G₀W₀@r2SCAN predicts that Cs₃PO₄ (caesium phosphate) (I-42m) has an offset of the lowest direct bandgap above the fundamental bandgap in one-shot GW before excitonic corrections of 0.13 eV.

G₀W₀@r2SCAN gives Li₂CsBS₃ (Pnma) an offset of the lowest direct bandgap above the fundamental bandgap in one-shot GW before excitonic corrections of 0.09 eV.

G₀W₀@r2SCAN predicts that AlInCl₄ (P2₁/c) has an offset of the lowest direct bandgap above the fundamental bandgap in one-shot GW before excitonic corrections of 0.03 eV.

G₀W₀@r2SCAN gives NbIn₂KS₄ (I-42m) an offset of the lowest direct bandgap above the fundamental bandgap in one-shot GW before excitonic corrections of 0.18 eV.

G₀W₀@r2SCAN gives BaMgAsH (P3m1) an offset of the lowest direct bandgap above the fundamental bandgap in one-shot GW before excitonic corrections of 0.39 eV.

G₀W₀@r2SCAN predicts that ScHS₂ (Cmc2₁) has an offset of the lowest direct bandgap above the fundamental bandgap in one-shot GW before excitonic corrections of 0.56 eV.

G₀W₀@r2SCAN predicts that BPO₄ (boron phosphate) (C222₁) has an offset of the lowest direct bandgap above the fundamental bandgap in one-shot GW before excitonic corrections of 0.00 eV.

G₀W₀@r2SCAN predicts that half-Heusler lithium zinc nitride has an offset of the lowest direct bandgap above the fundamental bandgap in one-shot GW before excitonic corrections of 0.00 eV.